| Crystal | Case | Method | Remark | Static k value perpendicular to the c-axis at fixed strain | low-frequency dielectric constant for E ∥ c, clamped cell |
|---|---|---|---|---|---|
| GaN (wurtzite), Mg content 16.7% and Ti content 16.7% of cation sites | (0001) film, -2% biaxial strain, one Ga<sub>32</sub>Mg<sub>8</sub>Ti<sub>8</sub>N<sub>48</sub> SQS | r2SCAN+rVV10 | not checked against measurements | 10.37 | 11.88 |
| wurtzite Al<sub>0.67</sub>Sc<sub>0.33</sub>N with 12.5% Zn on the cation sublattice compensated by V_N on 4.17% of N sites | cell and ions relaxed to zero stress, single Al<sub>26</sub>Sc<sub>16</sub>Zn<sub>6</sub>N<sub>46</sub> SQS cell | HSE06 | - | 9.76 | 14.26 |
| AlN (wurtzite), Ca content 16.7% and Si content 16.7% of cation sites | (0001) film, -1% biaxial strain, one Al<sub>32</sub>Ca<sub>8</sub>Si<sub>8</sub>N<sub>48</sub> SQS | r2SCAN+rVV10 | not checked against measurements | 8.91 | 10.95 |
| wurtzite-structure Al<sub>0.75</sub>Sc<sub>0.25</sub>N with 8.33% of its cation sites occupied by Y | (0001) film, +2% biaxial strain, one Al<sub>32</sub>Sc<sub>12</sub>Y<sub>4</sub>N<sub>48</sub> SQS | r²SCAN | not checked against measurements | 10.08 | 14.86 |